First-principles data

compound  case  functional  result
gaseous YCp2(OtBu)  -  PBE0-D3(BJ)  closest Y-C separation between the central atom and its ligands 2.635 Å; maximum Y-C distance between the central atom and its ligands 2.655 Å; central-atom-to-ligand Y-O distance 2.013 Å; partial charge on the central Y from IAO population analysis 1.29 e; net atomic charge of the central yttrium atom by Bader partitioning 2.04 e
gaseous YCp3(OMe2)  -  PBE0-D3(BJ)  closest Y-C separation between the central atom and its ligands 2.678 Å; maximum Y-C distance between the central atom and its ligands 2.746 Å; central-atom-to-ligand Y-O distance 2.550 Å; partial charge on the central Y from IAO population analysis 1.22 e; net atomic charge of the central yttrium atom by Bader partitioning 1.98 e
gaseous Y(EtCp)3  -  PBE0-D3(BJ)  closest Y-C separation between the central atom and its ligands 2.646 Å; maximum Y-C distance between the central atom and its ligands 2.713 Å; partial charge on the central Y from IAO population analysis 1.24 e; net atomic charge of the central yttrium atom by Bader partitioning 1.94 e
gaseous YCp3(PH3)  -  PBE0-D3(BJ)  closest Y-C separation between the central atom and its ligands 2.673 Å; maximum Y-C distance between the central atom and its ligands 2.728 Å; central-atom-to-ligand Y-P distance 2.865 Å; partial charge on the central Y from IAO population analysis 1.06 e; net atomic charge of the central yttrium atom by Bader partitioning 1.91 e
gaseous YCp3(NCMe)  NCMe: acetonitrile  PBE0-D3(BJ)  closest Y-C separation between the central atom and its ligands 2.682 Å; maximum Y-C distance between the central atom and its ligands 2.737 Å; central-atom-to-ligand Y-N distance 2.465 Å; partial charge on the central Y from IAO population analysis 1.17 e; net atomic charge of the central yttrium atom by Bader partitioning 1.97 e
gaseous Y(EtCp)⁻  doublet, anion of: (ethylcyclopentadienyl)yttrium  ωB97X-D3(BJ)  shortest Y–C bond length (central atom to ligand) 2.547 Å; largest Y–C separation between centre and ligand 2.676 Å
gaseous YCp3(SMe2)  -  PBE0-D3(BJ)  closest Y-C separation between the central atom and its ligands 2.684 Å; maximum Y-C distance between the central atom and its ligands 2.733 Å; central-atom-to-ligand Y-S distance 2.901 Å; partial charge on the central Y from IAO population analysis 1.11 e; net atomic charge of the central yttrium atom by Bader partitioning 1.93 e